First-principles data

the Bethe-Salpeter equation (on r²SCAN's bands, from G0W0's gap) gives Cs₂B₄O₇ (space group Fdd2, #43) (gap: G0W0) a computed photon energy of the first bright exciton (counted from G0W0's gap) of 6.39 eV. phonons alone in PBEsol, at 300 K gives YSnSi (yttrium tin silicide) (space group Cmcm, #63) a mean free path of electrons at 300 K of 9.9 nm.